First-principles data

Within PBEsol, perovskite potassium trifluoronickelate (-0.8% biaxial strain in the (001) plane) (remark: doubtful) is found to have a strain energy of 1.217 meV per atom and a mean biaxial stress (tension positive) of -1.452 GPa.

Within PBE, ordered Ge₀.₂₅Si₀.₇₅ [No. 44] (+1.5% biaxial strain in the (010) plane) is found to have a strain energy of 5.957 meV per atom and a mean biaxial stress (tension positive) of 2.922 GPa.

Y₃AlO₆ [No. 146] (+0.8% biaxial strain in the (0001) plane) was studied in CHGNet 0.3.0 (machine-learned potential), where its strain energy equals 1.432 meV per atom and its mean biaxial stress (tension positive) equals 2.171 GPa.

ordered In₀.₈Ga₀.₂Sb [No. 8] (+2.4% biaxial strain in the (001) plane) was studied in PBE (remark: doubtful), where its strain energy equals 7.826 meV per atom.